{"compound": "ZnO (wurtzite), Sr content 25% of cation sites", "system": "relaxed lattice parameters and positions (zero stress), one Zn36Sr12O48 SQS, no configurational averaging", "method": "HSE06", "remark": "not checked against measurements", "kt2 (electromechanical coupling) [%]": 11.1}
{"compound": "BeO (wurtzite), Mg content 16.7% of cation sites", "system": "relaxed lattice parameters and positions (zero stress), one Be40Mg8O48 SQS, no configurational averaging", "method": "LDA", "remark": "not checked against measurements", "kt2 (electromechanical coupling) [%]": 4.7}
{"compound": "AlN (wurtzite), Sc content 41.7% of cation sites", "system": "(0001) film, εxx = εyy = -1%, single SQS cell (Al28Sc20N48)", "method": "r2SCAN", "remark": "the same calculation in r2SCAN+rVV10 missed its lab check; functionals disagree widely", "kt2 (electromechanical coupling) [%]": 18.0}
{"compound": "wurtzite AlN:Hf with 6.25% cation-site substitution and 2.08% of cation sites vacant for charge compensation", "system": "relaxed lattice parameters and positions (zero stress), one Al44Hf3N48 SQS, no configurational averaging", "method": "r2SCAN+rVV10", "remark": "this method missed its lab check", "kt2 (electromechanical coupling) [%]": 9.1}
{"compound": "ZnO (wurtzite), Ca content 33.3% of cation sites", "system": "relaxed lattice parameters and positions (zero stress), one Zn32Ca16O48 SQS, no configurational averaging", "method": "HSE06", "remark": "not checked against measurements", "kt2 (electromechanical coupling) [%]": 21.6}
{"compound": "wurtzite GaN with Sc on 25% of the cation sites", "system": "(0001) film at -3% biaxial strain, one quasi-random Ga36Sc12N48 cell", "method": "PBEsol", "remark": "not checked against measurements", "kt2 (electromechanical coupling) [%]": 1.3}
{"compound": "GaN (wurtzite), Sc content 50% of cation sites", "system": "(0001) film, εxx = εyy = -3%, single SQS cell (Ga24Sc24N48)", "method": "r2SCAN+rVV10", "remark": "not checked against measurements", "kt2 (electromechanical coupling) [%]": 6.7}
{"compound": "wurtzite AlN with Sc on 50% of the cation sites, with the dopants filling whole columns along c", "system": "stress-free, Al24Sc24N48 cell", "method": "LDA", "remark": "the same calculation in r2SCAN+rVV10 missed its lab check; functionals disagree widely", "kt2 (electromechanical coupling) [%]": 49.7}
{"compound": "Mg-Ti co-doped wurtzite AlN with 8.33% Mg and 8.33% Ti on the cation sites", "system": "(0001) film, εxx = εyy = 0%, single SQS cell (Al40Mg4Ti4N48)", "method": "r2SCAN+rVV10", "remark": "this method missed its lab check", "kt2 (electromechanical coupling) [%]": 10.0}
{"compound": "wurtzite Al0.67Sc0.33N with Ca on 4.17% of the cation sites and Si on 4.17% of the cation sites", "system": "stress-free, one quasi-random Al28Sc16Si2Ca2N48 cell", "method": "HSE06", "remark": "the same calculation in r2SCAN+rVV10 missed its lab check", "kt2 (electromechanical coupling) [%]": 19.4}
{"compound": "defective WZ GaN ([V_cation] = 2.08% of cation sites, [V_N] = 2.08% of N sites, mutually compensating)", "system": "Ga47N47 cell at its equilibrium lattice parameters", "method": "LDA", "remark": "not checked against measurements; the gap is narrow, which makes responses unsure", "kt2 (electromechanical coupling) [%]": 1.6}
{"compound": "wurtzite Al0.67Sc0.33N with B on 8.33% of the cation sites", "system": "(0001) film at 0% biaxial strain, one quasi-random Al28Sc16B4N48 cell", "method": "PBEsol", "remark": "the same calculation in r2SCAN+rVV10 missed its lab check", "kt2 (electromechanical coupling) [%]": 16.5}
{"compound": "Mg-Ti co-doped wurtzite AlN with 16.7% Mg and 16.7% Ti on the cation sites", "system": "(0001) film, εxx = εyy = +2%, single SQS cell (Al32Mg8Ti8N48)", "method": "r2SCAN+rVV10", "remark": "this method missed its lab check", "kt2 (electromechanical coupling) [%]": 24.0}
{"compound": "wurtzite Al0.67Sc0.33N co-doped with Zn on 2.08% of cation sites and O on 2.08% of anion sites", "system": "relaxed lattice parameters and positions (zero stress), one Al31Sc16ZnN47O SQS, no configurational averaging", "method": "r2SCAN", "remark": "the same calculation in r2SCAN+rVV10 missed its lab check", "kt2 (electromechanical coupling) [%]": 22.3}
{"compound": "GaN (wurtzite), Y content 33.3% of cation sites", "system": "(0001) film, εxx = εyy = +2%, single SQS cell (Ga32Y16N48)", "method": "PBEsol", "remark": "not checked against measurements", "kt2 (electromechanical coupling) [%]": 14.6}
{"compound": "Na-In co-doped wurtzite ZnO with 8.33% Na and 8.33% In on the cation sites", "system": "relaxed lattice parameters and positions (zero stress), one Zn40Na4In4O48 SQS, no configurational averaging", "method": "LDA", "remark": "not checked against measurements; the gap is narrow, which makes responses unsure", "kt2 (electromechanical coupling) [%]": 9.6}